When InHf9TaO21 (P-1) is calculated with r2SCAN meta-GGA, the shear elastic modulus is 77 GPa and the Young's modulus is 197 GPa.